{"compound": "AgGe2Te3 (101) surface", "space_group": "Immm, orthorhombic", "method": "r2SCAN+rVV10", "work function [eV]": 4.85}
{"compound": "GaZr6N3", "space_group": "P21/m", "method": "r²SCAN", "shear modulus [GPa]": 82, "Young's modulus [GPa]": 209}